PBEsol gives AgCdInSe$_3$ [Cm, no. 8] (Cm site ordering, fraction of unlike pairs = 57%) an enthalpy of formation of -0.42 eV/atom.
r2SCAN gives NiAlAsSe [R3m, no. 160] an enthalpy of formation of -0.36 eV/atom.
rVV10 gives C18H8N4Te2 [C2/m] an enthalpy of formation of 0.10 eV/atom.
PET-OMAD-S (machine-learned potential) predicts that PdSnS4 [P2/m] (remark: doubtful: it includes the strain energy of another functional's geometry) has an enthalpy of formation of -0.34 eV/atom.
HSE06 gives W$_5$TaNi$_2$ [P$\bar{4}$m2, no. 115] an enthalpy of formation of 0.23 eV/atom.
LAK gives beta-berlinite (aluminium orthophosphate) (remark: doubtful: it includes the strain energy of another functional's geometry) an enthalpy of formation of -2.93 eV/atom. Experiment gives AlPO4 (phase not stated) a formation enthalpy of -1733.8 kJ/mol (single crystal, 298 K).
r2SCAN predicts that AuPdSn$_4$ [I$\bar{4}$m2, no. 119] has an enthalpy of formation of -0.07 eV/atom.
PBEsol predicts that ZrRuFeGe [F$\bar{4}$3m, no. 216] has an enthalpy of formation of -0.49 eV/atom.
SevenNet-l3i5 (machine-learned potential) gives PdAu$_2$F$_5$ [C2/m, no. 12] (remark: doubtful: it relaxed to a cell whose proportions differ from the given one's by over 8%) an enthalpy of formation of -0.95 eV/atom.
PBEsol predicts that TiNiAl$_4$ [F222, no. 22] has an enthalpy of formation of -0.25 eV/atom.
r2SCAN gives MoPt12 [Im-3] an enthalpy of formation of -0.06 eV/atom.
r2SCAN+rVV10 gives Ti$_3$RhCo$_4$Ir$_4$ [P2/m, no. 10] (remark: doubtful: it includes the strain energy of another functional's geometry) an enthalpy of formation of -0.51 eV/atom.